Simulation summary

## BaAg2AlSe4 in I222, No. 23, neutral Va_{Al}, cell size N_atoms = 32
SCAN+rVV10 results
density of states within about 0.4 eV of the Fermi level: 0.295 states/eV per atom

## LaBiO2Se in P21/m
DFT-HSE06 results
calculated band gap: 3.1 eV

## RhNi4Al5(101) surface in P4/mmm, No. 123, 8.5 Å thin film
DFT-HSE06 results
calculated band gap: 0.0 eV

## CuGe2As3 in Cc, No. 9
PET-OMAD-S (machine-learned potential) results
bulk modulus: 68 GPa

## ordered Ti3Mo0.5W1.5Rh in I4mm, No. 107
MS2 results
remark: doubtful: it includes the strain energy of another functional's geometry
formation energy: -0.3 eV per atom

## ordered PbS0.2Se0.4Te0.4(010) surface in C2/m, No. 12, 6.6 Å thin film
DFT-r2SCAN results
electron affinity: 4.3 eV

## ordered In0.125Ga0.875P in R3m, No. 160, C_{P} (site 3 of 8), 1-in-24 replacement
DFT-HSE06 results
calculated widest gap near the Fermi level: 1.884 eV
calculated gap between filled and empty levels: 0.000 eV

## Ba2CaB2S6 in C2/m, (100) surface, 5.0 Å film
MS-PBEl results
remark: doubtful: it includes the strain energy of another functional's geometry
surface energy: 0.4 J/m²

## AuSn in Pnma, (100) surface, 13.0 Å film
DFT-r2SCAN results
remark: doubtful
density of states within about 0.2 eV of the Fermi level: 0.364 states/eV per atom

## ordered In1.5Al0.5O3(11-20) surface in P-6m2, No. 187, 5.1 Å thin film
DFT-r2SCAN results
ionization energy: 6.1 eV

## MgLa2GeO6 in R-3, No. 148, Pb_{La}, 1-in-6 replacement
DFT-HSE06 results
remark: doubtful: it includes the strain energy of another functional's geometry
substitution energy: 8.1 eV

## ordered Sr0.8Ca0.2S(100) surface in I4/mmm, No. 139, 4.2 Å thin film
r²SCAN+rVV10 results
surface energy: 0.9 J/m²